Calculated properties

crystal	symmetry	case	theory	remark	result
zinc-blende BP	F-43m	Cl on P's site, charge +2, no free-carrier scattering, 1e20 defects/cm³	PBEsol (partly with r²SCAN force constants) + T-matrix and Boltzmann transport	the same calculation in r2SCAN missed its lab check on dopants that give free carriers; from a small supercell, whose images affect the defect strongly	defect contribution to the mean phonon scattering rate at 1.5 THz 0.29 ns⁻¹; defect contribution to the mean phonon scattering rate at 2 THz 1.0 ns⁻¹; defect contribution to the mean phonon scattering rate at 3 THz 8.5 ns⁻¹; defect contribution to the mean phonon scattering rate at 4 THz 160 ns⁻¹; defect contribution to the mean phonon scattering rate at 6 THz 71 ns⁻¹; defect contribution to the mean phonon scattering rate at 8 THz 86 ns⁻¹
a-SiO₂ (4.1 OH/nm²)	-	TiCl4 adsorbed on a full inhibitor layer of acetic acid (bound by AcOH + OH* → C2H3O2* + H2O; 3.4 per nm²), less one molecule per cell,, in-plane cell area 1.45 nm²	rev-vdW-DF2//r²SCAN+rVV10	not checked against measurements; one patch of a glass that a learned potential made; the slab has a lower form	molecular ΔE_ads (negative for binding) -0.67 eV
gaseous AlH(NiPr2)	-	name: (diisopropylamido)hydridoaluminium	ωB97M-V without VV10//ωB97X-D3(BJ)	not checked against measurements	mean static electronic polarizability volume α′ 18.1 Å3
CInTi₂	P6₃/mmc	relaxed using the r2SCAN functional	r²SCAN	-	areal ballistic conductance for transport normal to the (0001) plane 0.142 ×10¹⁵ S/m²; areal ballistic conductance for transport normal to the (101̄0) plane 0.465 ×10¹⁵ S/m²; areal ballistic conductance for transport normal to the (112̄0) plane 0.436 ×10¹⁵ S/m²; areal ballistic conductance for transport normal to the (101̄1) plane 0.460 ×10¹⁵ S/m²
product complex of the gas-phase silylation Rh(cod)Cp + SiH4 → Rh(SiH3)(cod) + CpH	-	singlet; cod: 1,5-cyclooctadiene	PW6B95-D3(BJ)//ωB97X-D3(BJ)	not checked against measurements	enthalpy relative to the separated reactants at 298 K 37.0 kJ/mol
amorphous Si₂N₂O slab bearing NH₂ (1.7 nm⁻²), OH (3.4 nm⁻²) and NH (3.4 nm⁻²)	-	reaction Ru(tmm)(CO)3 → RuC7H6O3* (in which the surface's Si-N bond parts; Ru(tmm)(CO)3 = tricarbonyl(trimethylenemethane)ruthenium), 1.18 nm² supercell, gas pressure 10 Pa	transition-state theory on optB88-vdW//r²SCAN+rVV10	r2SCAN+rVV10 missed its lab check on sticking probabilities; its edge-sharing tetrahedra may be unusually reactive; one patch of a glass that a learned potential made; the slab has a lower form; with estimated vibrations	log k (base 10, k in s⁻¹) for the surface reaction from the adsorbed state at 250 °C -7.8
c-Ge (Fd-3m) containing 1.4×10²¹ Sb atoms per cm³ on lattice sites (3.12 at.%)	-	periodic arrangement of neutral dopant atoms, undoped bulk r2SCAN cell dimensions, without spin-orbit coupling, E_CBM evaluated at L	r²SCAN	not checked against measurements; the band edge that is followed isn't the host's outermost in this method	theoretical intrinsic band gap of the host material 0.448 eV
a regular O atom near the interface of amorphous SiO2 on amorphous InGaZnO4 (model 2)	-	0.4 Å into the amorphous SiO2 from interface 1, total charge +1, reaction: O-H → H on another O, sought towards the channel's middle	r²SCAN	one path at one site in one model; only H's modes are counted; not checked against measurements	ZPE correction to Ea,fwd with ordinary hydrogen (protium) -0.143 eV; zero-point correction to the forward migration or reaction barrier for ²H -0.101 eV; ΔE_ZPE,rev (H) -0.144 eV; zero-point energy correction to the reverse barrier for deuterium -0.102 eV; ZPE correction to ΔE_rxn with ordinary hydrogen (protium) 0.001 eV; change in reaction energy due to zero-point energy, deuterated 0.001 eV
oxygen vacancy (V_O) close to the interface between amorphous HfO₂ and amorphous InGaZn₄O₇	-	distance to interface 1 = 1.0 Å, in a-HfO₂, neighbors 2 × Hf, 1 × Zn, EF − E_VBM(a-InGaZn₄O₇) = 0, μ from the O₂ molecule	r²SCAN	one site in one model; not checked against measurements	defect formation energy in charge state 0 5.49 eV
reaction Si₃Cl₈⁺(g) → SiCl₃SiCl₂SiCl₂(g) + Cl⁺(g)	-	parent molecule: octachlorotrisilane	ωB97M-V//ωB97X-D3(BJ)	not checked against measurements	D(0 K) 8.22 eV
gaseous TiF3	-	10 Pa mixed with 100 Pa of N₂	unimolecular rate theory on ωB97M(2)//PBE0-D3(BJ)	the same calculation in ωB97M-V missed its lab check on main-group rates	log10 of the upper limit to the total single-step unimolecular decomposition rate in s⁻¹ at 100 °C -71.3; log10 of the upper limit to the total single-step unimolecular decomposition rate in s⁻¹ at 200 °C -53.3; log10 of the upper limit to the total single-step unimolecular decomposition rate in s⁻¹ at 300 °C -41.8; log10 of the upper limit to the total single-step unimolecular decomposition rate in s⁻¹ at 400 °C -33.7
wurtzite-type AlN with calcium substituted on 8.33% and zirconium on 8.33% of the cation sites	-	zero stress, one Al₄₀Ca₄Zr₄N₄₈ special quasirandom structure (SQS)	HSE06	-	static k value perpendicular to the c-axis at fixed strain 8.89; clamped static relative permittivity along the c axis 11.24
decomposition of adsorbed Si₂Cl₆ to adsorbed SiCl₂SiCl₃ and adsorbed Cl on silicon-terminated TiSi(210) (indexed with b < c < a)	-	-	harmonic transition-state theory on rev-vdW-DF2	this method missed its lab check on barriers; DFT didn't follow the whole path; the saddle is mainly another motion than the bond's breaking	log10 kf(200 °C) in s⁻¹ 11.7; log10 kf(300 °C) in s⁻¹ 11.8; log10 kf(400 °C) in s⁻¹ 11.9; log10(k_rev/s⁻¹) at 300 °C, per site at unit coverages -4.5; log10 of the fraction of gas-phase collisions with the surface that lead to reaction at 300 °C 0.0
Br–Cs pair (neutral atoms, isolated)	-	lowest state found, referenced to the free atoms	scalar-relativistic PBE0	not checked against measurements	pair potential V(r) at r = 2.2 Å 0.382 eV; pair potential V(r) at r = 2.4 Å -2.082 eV; pair potential V(r) at r = 2.6 Å -3.336 eV
shorted FeCAP made of (001)-oriented Pca21 Hf₀.₅Zr₀.₅O₂ and (111)-oriented, vanadium-terminated VN electrodes	-	8 cation planes thick, ordered alloy, rock-salt VN strained to fit the film, abrupt single-domain model, polarization counted from cubic fluorite, planes counted from the interface that the polarization points away from	r²SCAN+rVV10	not checked against measurements	plane-resolved DOS at E = EF in cation plane no. 7 0.0080 per eV per cation; plane-resolved DOS at E = EF in cation plane no. 8 0.14 per eV per cation
amorphous phase of In-Ga-Zn-O with 1:1:2 cation stoichiometry	-	O atom (neighbours Ga at 1.85 Å (which has 3 O), Zn at 2.00 Å (4 O), Zn at 2.12 Å (5 O), In at 2.26 Å (6 O); 3.03 Å from the defect) at an O vacancy (charge +1; the missing O was bonded to 2 In, 1 Ga and 1 Zn; nearest metals Ga at 1.9 Å, In at 2.1 Å, Zn at 2.5 Å, In at 2.7 Å and Ga at 3.0 Å)	LAK on r²SCAN geometries	not checked against measurements; a learned potential made the glass; this form is never the stable one in HSE06	¹⁷O isotropic hyperfine coupling constant -40.0 MHz; smallest-magnitude principal value of the ¹⁷O hyperfine tensor -31.3 MHz; ¹⁷O hyperfine coupling Ayy (intermediate-magnitude principal value) -31.6 MHz; largest-magnitude ¹⁷O A-tensor principal component -57.0 MHz
an NbOI2-type monolayer of NbOBr2	-	at -2% strain along the halogen-bridged axis with the other axis held, relaxed from a polar start	HSE06 on r²SCAN+rVV10 geometries	not checked against measurements	valence band maximum relative to the vacuum above (at 0.58 of the way from X to S) -6.473 eV; CBM at Y vs. vacuum (top surface) -4.590 eV
amorphous-phase InGaZnO₄	-	O atom (neighbours Ga at 1.90 Å (which has 4 O), Zn at 2.05 Å (4 O), In at 2.16 Å (5 O), In at 2.30 Å (6 O)), defect-free, melt-quenched sample 3, broadened by 1 eV, energy scale aligned to the experimental peak of ZnO	r²SCAN with a full core hole	such values missed their lab check; a learned potential made the glass	O K-edge absorption threshold (taken at a cross-section of 0.25 Mb) 532.18 eV; spectral centroid Ec of the oxygen K-edge absorption in the range 528 to 548 eV 538.48 eV; oxygen K-edge absorption peak energy (1st of 3 peaks) 534.1 eV; O K-edge XAS peak position (peak 2 of 3) 538.0 eV; hν at O K-edge XAS peak 3 of 3 545.5 eV
gaseous Rh(N2)	-	name: (dinitrogen)rhodium	PBE0-D3(BJ)//ωB97X-D3(BJ)	not checked against measurements	vertical ionization potential 7.41 eV; adiabatic ionization potential 7.37 eV; vertical first electron affinity 0.70 eV; adiabatic electron affinity 0.88 eV; anion VDE 0.94 eV
the reaction Ir(EtCp)(cod)* + O* → Ir(EtCp)* + cyclo[CH(O)CH2CH2CHCHCH2CH2CH]* on Ir(111)	-	cod: 1,5-cyclooctadiene	r²SCAN+rVV10//rev-vdW-DF2	this method puts whole depositions too far uphill	reaction energy for separately adsorbed reactants and products -2.30 eV
Pca2_1 HfO₂ (001) slab in vacuum (4 cation layers)	-	polar direction c, O → 2 F exchanges at a density of 2 per 26 Å² per surface, face signs follow the as-cut polarization	r²SCAN+rVV10	not checked against measurements; the film left that phase as it relaxed, and what it became depends on the search	half the slab's total excess 2D stress along the 5.01 Å lattice vector (tensile positive) -3.37 N/m; half the slab's total excess 2D stress perpendicular to the 5.01 Å lattice vector (tensile positive) -4.09 N/m; magnitude of the excess shear stress per face along the 5.01 Å cell edge 0.01 N/m
bare (0001) face of cobalt	-	MoO2Cl2 adsorbed on a full inhibitor layer of aniline (bound by aniline → C6H6N* + ½ H2; 2.0 per nm²), less one molecule per cell,, in-plane cell area 1.47 nm²	r²SCAN+rVV10	-	nearest-neighbor distance from the molecule's Mo to surface Co 2.35 Å; z(Mo, precursor) − z(top heavy atom, undisturbed layer) -0.2 Å; Bader net charge of the adsorbate -1.52 e
gaseous CH2FCl	-	name: chlorofluoromethane	r²SCAN-D4//ωB97X-D3(BJ)	-	adiabatic ionization potential 11.20 eV
O vacancy near the interface of monoclinic-phase HfO₂(001) on an amorphous SiO₂ layer	-	2.2 Å into the amorphous SiO2 from interface 1, total charge 0, reaction: among the atoms of Si-Si + HF, a step that breaks Hf-F, O-Si, Si-F, Si-O and Si-H and forms Si-H and Si-F	RPBE	one path at one site in one model; a more direct path may be much lower; not checked against measurements	transition-state energy relative to the isolated neutral site and gas-phase HF -0.63 eV